First-principles data

Bi substituting for Cu at the Σ5 (210)[001] symmetric tilt grain boundary in fcc Cu, one Bi atom per 0.14 nm² of boundary, pulled along its normal at 0 K with the lateral lattice held, 30-site bicrystal 3.6 Å across at its narrowest with boundaries 12 Å apart, strain counted from the clean bicrystal's length, tension positive; RPBE; σ$_n$ at ε = 0% -11.8 GPa; σ$_n$ at ε = 3% -6.2 GPa; σ$_n$ at ε = 6% -1.6 GPa; σ$_n$ at ε = 9% 1.8 GPa; σ$_n$ at ε = 12% 4.3 GPa; σ$_n$ at ε = 15% 6.2 GPa